Computed values

Formula & Symmetry & Case & Functional & Result \\
\hline
SnC & P6̄m2, #187 & - & r²SCAN & density of states within about 0.2 eV of the Fermi level 0.435 states/eV per atom; mean Fermi velocity 8.306 10⁵ m/s; energy relative to the P63mc structure 943.0 meV/atom \\
FeB₄ & Pnnm, #58 & at 10 GPa & LDA & density of states within about 0.2 eV of the Fermi level 0.323 states/eV per atom \\
NiMo & P6̄m2, #187 & on the lattice of NiFe & r2SCAN+rVV10 & density of states within about 0.2 eV of the Fermi level 0.698 states/eV per atom; mean Fermi velocity 6.226 10⁵ m/s; largest spin moment on one atom 0.000 μB \\
NbHg & Pmma, #51 & on the lattice of NbRh & r²SCAN & density of states within about 0.2 eV of the Fermi level 0.679 states/eV per atom; mean Fermi velocity 3.871 10⁵ m/s \\
rock-salt TiN & - & +2% uniaxial strain along [001], other dimensions held & rSCAN & density of states within about 0.2 eV of the Fermi level 0.418 states/eV per atom; mean Fermi velocity 7.148 10⁵ m/s; energy relative to the unstrained cell 6.729 meV/atom; uniaxial stress, positive in tension 11.39 GPa \\
NbAlN & P4/nmm, #129 & - & PBE & density of states within about 0.2 eV of the Fermi level 0.381 states/eV per atom \\
NbPtSe₂Te₂ & P2/m, #10 & - & PBE & density of states within about 0.2 eV of the Fermi level 0.559 states/eV per atom \\
MoTiS₄ & Cmmm, #65 & - & PBE & density of states within about 0.2 eV of the Fermi level 0.733 states/eV per atom \\
WSi₂ & Fm3̄m, #225 & - & WC & density of states within about 0.2 eV of the Fermi level 0.778 states/eV per atom; energy relative to the P6222 structure 844.7 meV/atom \\
BiVTe₄ & P6̄m2, #187 & - & r²SCAN & density of states within about 0.2 eV of the Fermi level 0.464 states/eV per atom; spin polarisation near the Fermi level 21.35 %; largest spin moment on one atom 1.346 μB \\
MoPt2-type VNi₂ & - & -2% uniaxial strain along [100] & rev-vdW-DF2 & density of states within about 0.2 eV of the Fermi level 0.833 states/eV per atom; mean Fermi velocity 3.677 10⁵ m/s \\
theta-CuGa₂ & - & -1.5% biaxial strain in the (001) plane & vdW-DF-cx & density of states within about 0.2 eV of the Fermi level 0.260 states/eV per atom; mean Fermi velocity 11.11 10⁵ m/s; energy relative to the unstrained cell 3.982 meV/atom; mean in-plane stress, positive in tension -2.689 GPa \\